ωB97X-D3(BJ) predicts that gaseous SbOCl3⁺ (doublet, cation of: trichlorooxoantimony) has a zero-point energy of 0.167 eV, a lowest harmonic wavenumber of 63 cm-1 and a highest harmonic wavenumber of 692 cm-1.